First-principles data

1. Mo in Im-3m, #229, pure shear stress on the (112) plane in the [-1-11] direction: r²SCAN d(Mo–Mo) (most elongated Mo–Mo bond, shear strain γ = 17.5%) 3.415 Å, d(Mo–Mo) (most elongated Mo–Mo bond, shear strain γ = 19.2%) 3.445 Å, d(Mo–Mo) (most elongated Mo–Mo bond, shear strain γ = 21%) 3.475 Å